Calculated properties

Pt2S2Se4V in P3m1, No. 156, AFM, alternating (0001) planes by r2SCAN+D3(BJ) => net magnetic moment μ 0.00 Bohr magnetons per atom